monoclinic VRh [P2/m] by r²SCAN+SOC → DOS near E<sub>F</sub> (about ±0.2 eV) 0.697 states/eV per atom